Computed values

DFT-HSE06 run on Ag2ZnSiO4 (Pc), -0.5% uniaxial strain along [001] finished: calculated Eg (direct) = 2.296 eV, strain energy = 0.068 meV atom⁻¹, uniaxial stress (+ tensile, − compressive) = -0.336 GPa
OFR2 run on ReIr5 (Cmmm) finished: formation energy from the elements = -0.10 eV atom⁻¹
DFT-r2SCAN run on Ti3TaAl4 (C2/m) finished: average volume per atom = 16.1 Å^3/atom
PET-OMat-S (machine-learned potential) run on BaRh2Cd (R-3m) finished: K0 = 57 GPa
DFT-HSE06 run on rhombohedral LaFeO3, uniaxial strain ∥ [0001]: -3% finished: maximum site-projected spin moment = 4.179 μB; vs measured: unstrained LaFeO3 (Pnma): ordered moment 4.6 μB (for Fe)
HISS run on BeZn4S5 (I-4m2) (remark: without LO-TO splitting) finished: top zone-centre optical mode = 583 cm^-1
PET-MAD-S 1.6 (machine-learned potential) run on SiGe (P-6m2) finished: formation energy from the elements = 0.02 eV atom⁻¹
PET-MAD-S 1.6+D3(BJ) (machine-learned potential) run on fluorite-type MgF2 (Fm-3m) finished: total energy with respect to the rutile-type structure = 153.2 meV atom⁻¹